Simulation summary

transition-state theory on r2SCAN+rVV10 with RPBE's prefactor predicts that a single Zn adatom on Ni(100) (remark: this method missed its lab check on barriers) has a site-to-site jump frequency per path along the easiest direction at 25 °C of 8900 s⁻¹, a site-to-site jump frequency per path along the easiest direction at 100 °C of 480000 s⁻¹, a site-to-site jump frequency per path along the easiest direction at 250 °C of 4.5e+07 s⁻¹ and a site-to-site jump frequency per path along the easiest direction at 400 °C of 5.5e+08 s⁻¹.
r2SCAN+rVV10 predicts that a shorted capacitor of polar (Pca21) ZrO2 (001) between W(110) electrodes (8 cation planes thick, bcc W strained to fit the film, abrupt single-domain model, polarization counted from cubic fluorite, with 1/2 H added for each outermost cation at its top interface, at the bottom electrode) (remark: this method missed its lab check; includes any change in the interface's bonding) has an electron barrier with polarization pointing away from the electrode minus that with it pointing toward the electrode of -0.35 eV and an effective screening length of -0.027 Å.
r2SCAN+rVV10 predicts that a gain peak (mostly the N-C stretch of CH3 bonded to N; the lower in wavenumber of 2 such) in the infrared difference spectrum (after less before, reacting groups only, field normal to the surface, 20 cm-1 line width) of the step Ge-H* + Hf(NEtMe)4 → Ge-Hf(NEtMe)3* + HNEtMe on Ge(100)-(2×1):H with one H bonded to each Ge of every dimer (simulation cell of 1.3 nm²) (remark: not checked against measurements; the product may have lower forms) has an IR intensity gain per cell, expressed as a single line of equal peak height of 16 km/mol.
HSE06 hybrid DFT predicts that a rhodium interstitial defect (Rh(i)) in 4H-SiC (4H polytype, charge +1, spin 1, about C3v symmetry, nucleus: Si with 4 C at 1.86 to 1.95 Å and 1 Rh at 2.57 Å, 2.57 Å from the atom with the most spin, mean of 3 alike) (remark: the ground state is unsure) has a spin density integrated over the atom's Voronoi cell of 0.009 electrons, a s-orbital spin population in the atom's PAW sphere of 0.003 electrons, a net p-electron spin within the atom's projector augmented-wave sphere of 0.006 electrons and a d contribution to the site's PAW-sphere spin magnetisation of 0.001 electrons.
HSE06 hybrid DFT gives Pt on Ti's site in rutile TiO2 in P42/mnm (charge +2, spin 1, about C1 symmetry, nucleus: O with 3 Ti at 1.91 to 2.00 Å, 2.77 Å from the atom with the most spin, mean of 2 alike) a smallest-magnitude principal value of the ¹⁷O hyperfine tensor of 0.27 MHz, an oxygen-17 hyperfine interaction tensor eigenvalue with the middle absolute value of 0.32 MHz, a ¹⁷O principal hyperfine coupling constant (largest in magnitude) of -4.04 MHz and a core correction A_1c to the ¹⁷O Fermi-contact hyperfine coupling of 1.14 MHz.
ωB97M-V//r2SCAN+rVV10 predicts that the reaction Ga(C2H5)3* → Ga vacancy + Ga(C2H5)3(g) at a top Ga atom (originally bonded to 5 F) on GaF3(01-12) at its fivefold site (2.01 nm² cell) (remark: not checked against measurements; a state may be metastable) has an etch product desorption energy of 2.24 eV.
r2SCAN+rVV10 gives one H2 molecule on free-standing graphene with a four-atom hole (one C and its three neighbours) (in the physisorbed state) a distance between the center of mass and the sheet midplane of 2.54 Å, an in-plane c.m. offset from the middle of the defect of 0.04 Å, a θ_tilt of the molecular axis from the sheet normal of 86 degrees, a charge carried by the molecule according to Bader partitioning of 0.00 e, a distance between the closest pair of molecule H and sheet C atoms of 3.12 Å and a H–H bond length of the molecule of 0.742 Å.
r2SCAN ΔSCF on r2SCAN+rVV10 geometries gives a surface O atom (bonded to 2 Hf, and to B of the adsorbate; 0.3 Å below the adsorbate-free surface's top heavy atom) beside intact adsorbed BF3 on amino-functionalized (001) facet of monoclinic-phase HfO2, carrying 3.8 NH2 bridges and 3.8 OH bridges per nm² (adsorption density 0.95 nm⁻²) (remark: its lab check passed, but had no case like this; the surface is metastable, as it has a lower form) an O 1s core-level binding energy (CLBE, from the surface's pre-adsorption vacuum level, aligned to one measured peak) of 535.69 eV, an O 1s BE shift from the substrate signal of 0.98 eV, an initial-state term of ΔE_B(O 1s) relative to the substrate line of 0.20 eV and a relaxation contribution to the O 1s chemical shift with respect to the substrate peak of 0.78 eV.
optB88-vdW//rev-vdW-DF2 predicts that H loss from adsorbed SiH2I2 to give SiHI2* and H* on Co/Si-terminated CoSi(100) with 20.5 atoms/nm² of predeposited Co (A = 1.17 nm²) (remark: the same calculation in rev-vdW-DF2 missed its lab check on clean surfaces' barriers; an adsorbed state may be short-lived; the saddle is mainly another motion than the bond's breaking; further bonds break past the saddle) has a reverse E_a relative to isolated adsorbed products of 1.65 eV.
RPBE gives sulfur at the coincidence-lattice interface between Ru(0001) and the Si-terminated (111) face of cubic 3C-SiC (interfacial solute density of one atom per 0.76 nm², 4:3 surface cells in coincidence at 30°, SiC side strained by 1.4% and 1.4%) (remark: the same calculation in r2SCAN missed its lab check; an idealized interface, with no sites tried inside the SiC; includes a transfer of charge that parted faces wouldn't have) an effect of solute on work of separation, per solute atom, Rice-Wang (positive = cohesion-enhancing, negative = embrittling), SiC-side fracture surface carrying the solute of -3.20 eV.
HSE06 ΔSCF gives a Si atom (bonded to 3 O at 1.61 to 1.65 Å and 1 Si at 2.49 Å; 1.2 Å from the defect's centre; 5.6 Å into the amorphous SiO2 from the other interface) at an O vacancy (charge 0; 5.2 Å into the amorphous SiO2 from the interface) in a stack of SiO2/Si(001) stack (structure 2) (remark: atoms' shifts narrowly missed their lab check; one small model of the interface; the frozen core made Si's shifts 12% too large in test molecules; includes this model's interface dipole) a BE(Si 2p) − mean BE(Si 2p inside defect-free Si) of 3.63 eV.
r2SCAN+rVV10 on r2SCAN geometries gives interstitial Y in amorphous SiBCN containing 8% H (charge state +1, E_F at midgap, averaged over the lowest-energy site of each cell) (remark: not checked against measurements; the glass is a bond-switching model; the guest binds to a flaw of the glass in some cells; the glass settled further in some cells) a solution energy relative to bulk Y of -3.79 eV and a solution energy (atomic Y reference) of -8.12 eV.
HSE06 hybrid DFT gives Cl on O's site next to Hf on Al's site in alpha-Al2O3 in R-3c (charge +1, spin 1/2, about C1 symmetry, nucleus: O with 3 Al at 1.85 to 2.05 Å and 1 Hf at 2.18 Å, 2.18 Å from the atom with the most spin) an isotropic ¹⁷O HFCC of -3.70 MHz, an electron–nuclear dipolar coupling constant T for ¹⁷O (A∥ = A_iso + 2T) of -3.84 MHz, a ¹⁷O NQCC of 2.27 MHz, an EFG asymmetry (V_xx − V_yy)/V_zz of 0.85, a spin density integrated over the atom's Voronoi cell of 0.043 electrons and a net p-electron spin within the atom's projector augmented-wave sphere of 0.008 electrons.
PBEsol ΔSCF on r2SCAN+rVV10 geometries predicts that a C atom (in C2H6Ga; bonded to 3 H and Ga; one of 2 alike) of the adsorbed product of the step GaMe3 → GaMe2* + Me* on bare TiN(100) (coverage 0.86 per nm²) (remark: its lab check passed, but had no case like this; the program warned about the relaxation's electronic state; the product may have lower forms) has a C 1s core-level binding energy relative to E_F (calibrated against one experimental peak) of 284.08 eV.
r2SCAN with semicore states predicts that an O atom (bonded to 2 In and 1 Ga at 1.89 to 2.15 Å) in amorphous In-Ga-Zn oxide (In:Ga:Zn = 3:2:1) (defect-free, quenched sample 8) (remark: such values missed their lab check; a learned potential made the glass) has a ¹⁷O quadrupolar coupling constant C_Q of 4.39 MHz.
DD-PBE0 on HSE06 geometries predicts that Al on Ga's site next to Zn on Ga's site in β-Ga2O3 in C2/m (charge +1, spin 1, on the Ga site with 4 O at a mean 1.84 Å and the Ga site with 6 O at a mean 2.00 Å, about C1 symmetry, nucleus: Ga with 4 O at 1.81 to 1.91 Å, 4.82 Å from the atom with the most spin) has a ⁶⁹Ga quadrupolar coupling constant C_Q of 31.1 MHz and a spin density integrated over the atom's Voronoi cell of -0.006 electrons.
HSE06 hybrid DFT predicts that silicon-site germanium neighboring oxygen-site sulfur (Ge(Si)–S(O)) in alpha-quartz SiO2 in P3221, no. 154 (charge +1, spin 1/2, about C1 symmetry, nucleus: O with 2 Si at 1.62 Å, 2.88 Å from the atom with the most spin) has a smallest-magnitude principal value of the ¹⁷O hyperfine tensor of -7.03 MHz, an oxygen-17 hyperfine interaction tensor eigenvalue with the middle absolute value of -7.11 MHz, a ¹⁷O principal hyperfine coupling constant (largest in magnitude) of -21.1 MHz and a core correction A_1c to the ¹⁷O Fermi-contact hyperfine coupling of 3.53 MHz.
rev-vdW-DF2 gives the reaction Al(dmap)I2* → AlI2* + dmap* on Al-terminated Ni2Al3(10-11) (dmap: 1-dimethylamino-2-propoxide) (remark: this method puts whole depositions too far uphill) a reaction energy with each species adsorbed separately of -0.32 eV.
r2SCAN meta-GGA predicts that an N vacancy near the interface of SiO2 on Si3N4 (model 2) (layer: amorphous Si3N4, distance from interface 2: 4.9 Å, bonded atoms: 3 Si) (remark: one site in one model; the glass itself may hold the carrier; not converged with the cell's size; the same calculation in HSE06 missed its lab check) has a Fermi level above the amorphous Si3N4 VBM at which charge states -1 and -3 have equal formation energy of 2.98 eV.
PBEsol on r2SCAN+rVV10 geometries predicts that a freestanding Hf0.5Zr0.5O2 membrane with (101) faces and 6 cation layers, derived from the tetragonal P42/nmc polymorph (indexed on a 3.6 × 3.6 × 5.2 Å cell, Hf and Zr in alternate planes, bare, doped with 2 N for O and 1 O vacancy per 45 Å² cell, dopants in the middle layers) (remark: not checked against measurements; the doped film is only metastable; includes a rearrangement of a face) has an absolute change in vacuum-level offset upon doping of 0.27 eV.
r2SCAN+rVV10 gives WZ Al0.67Sc0.33N(0001) between (0001)-oriented ruthenium plates with no voltage across them (8 cation planes thick, ordered alloy with zigzag chains of the rarer cation, hcp Ru strained to fit the film, abrupt single-domain model, polarized from bottom to top, with one N moved from the film's outermost layer into the electrode at the top interface, one per 83 Å², neutral cell) (remark: not checked against measurements) a post-relaxation distance from the vacant lattice site to the closest Sc of 2.49 Å, a post-relaxation distance from the vacant lattice site to the closest Ru of 2.38 Å, a post-relaxation distance from the vacant lattice site to the closest N of 2.99 Å, a post-relaxation distance from the vacant lattice site to the closest Al of 2.09 Å and a nearest Ru distance from the moved N, relaxed geometry of 1.91 Å.
ωB97M-V/SMD//B3LYP-D4 predicts that the Zn-O cleavage step in wet etching of In, Ga, Zn or Sn oxide (e.g. IGZO or ITO) with aqueous H3PO4 (cluster model Zn(OH)(H2O)2-OZn(OH)(H2O)2) (explicit solvation by 3 further H2O, 1 mol dm⁻³ etchant, mechanism in which the metal first coordinates the new ligand) (remark: this method missed its lab check; the metal has fewer neighbors than in many solids, so may react far more easily than its film; the metal may hold too few waters; ωB97M-V's barriers on metals are below measured ones; forms with a further bridge, which can be much lower, were left out) has a base-10 logarithm of the per-bond Eyring rate in s⁻¹ at 25 °C and an etchant concentration of 1 mol L⁻¹ of 7.7.
PW6B95-D3(BJ)//ωB97X-D3(BJ) gives the pre-reactive complex of the abstraction Ga(C2H5)3 + Cl → Ga(C2H4)(C2H5)2 + HCl in the gas phase (spin multiplicity 2) (remark: not checked against measurements) a 298 K enthalpy referenced to the isolated reactants of -214.4 kJ mol⁻¹.
RPBE//rev-vdW-DF2 predicts that the decomposition of NH3* to NH2* + H* over Rh(211) in the presence of coadsorbed cyclopentadienyl (Cp) at 1.7 nm⁻² (A = 1.78 nm²) (remark: the search may have missed a lower arrangement of the layer; the clean surface's cell may differ in width) has an E_TS(covered) − E_TS(clean), both relative to the gas phase of 0.17 eV.